First-principles data

According to DFT (r2SCAN), indium gallium aluminum nitride (InGaAlN3) (Imm2, no. 44) (+3.6% biaxial strain in the (001) plane) has an average electron effective mass of 0.16 mₑ.
According to SevenNet-l3i5 (machine-learned potential), Ba2HfTiSe6 (P-3m1) has a C11 of 56.35 GPa, a C12 of 31.05 GPa, a C13 of 17.18 GPa, a C33 of 60.93 GPa and a C44 of -8.03 GPa.
According to DFT (PBEsol), LaMnPS (P4/nmm, no. 129) (at 8 GPa) has a volume of 16.9 Å³/atom.
At the PBE+D3(BJ) level, an atomically thin sheet of PtSeTe (+0.5% biaxial strain in its plane) (remark: doubtful) shows a workfunction of 4.96 eV.